[r²SCAN ΔSCF] amorphous InGaZnO4 of low density (4.75 g/cm³), Ga atom (neighbours O at 1.80, 1.89 and 1.99 Å; H at 1.59 Å; nearest metal Zn at 3.20 Å; 1.59 Å from the defect) at an O vacancy holding one H (charge -1; as H on metal; the missing O was bonded to 2 In, 1 Ga and 1 Zn; nearest metals Ga at 1.7 Å, Zn at 2.6 Å, In at 2.6 Å, In at 3.0 Å and Zn at 3.4 Å) (remark: not checked against measurements; a learned potential made the glass; it may ionize in a larger cell; metals trap two of the electrons, and in HSE06 such forms are almost never as stable as charge +1; includes a lasting rearrangement of the glass; without the cell's charged background, about 0.2 eV higher per unit of positive charge): ΔEB(Ga 2p) with respect to the pristine-film Ga average = -0.26 eV